DFT results

## Zr₄C₂Sb [No. 63]
r²SCAN results
plasma frequency: 2.78 eV
rms Fermi velocity: 4.20 ×10⁵ m/s
resistivity times mean free path: 28.0 ×10⁻¹⁶ Ω m²
lowest plasma frequency: 2.19 eV
highest plasma frequency: 3.46 eV
resistivity times mean free path along best axis: 18.5 ×10⁻¹⁶ Ω m²

## RhPd₃B₂ [No. 6]
r²SCAN results
plasma frequency: 5.09 eV
rms Fermi velocity: 7.12 ×10⁵ m/s
resistivity times mean free path: 14.1 ×10⁻¹⁶ Ω m²
lowest plasma frequency: 3.54 eV
highest plasma frequency: 6.04 eV
resistivity times mean free path along best axis: 9.89 ×10⁻¹⁶ Ω m²

## La2MgNi4Si3 [P-4m2]
r²SCAN results
plasma frequency: 3.75 eV
rms Fermi velocity: 4.17 ×10⁵ m/s
resistivity times mean free path: 15.3 ×10⁻¹⁶ Ω m²
lowest plasma frequency: 2.59 eV
highest plasma frequency: 4.21 eV
resistivity times mean free path along best axis: 12.3 ×10⁻¹⁶ Ω m²

## V₆AuAl₅ [No. 71]
r²SCAN results
plasma frequency: 2.76 eV
rms Fermi velocity: 4.13 ×10⁵ m/s
resistivity times mean free path: 28.0 ×10⁻¹⁶ Ω m²
lowest plasma frequency: 2.22 eV
highest plasma frequency: 3.51 eV
resistivity times mean free path along best axis: 18.2 ×10⁻¹⁶ Ω m²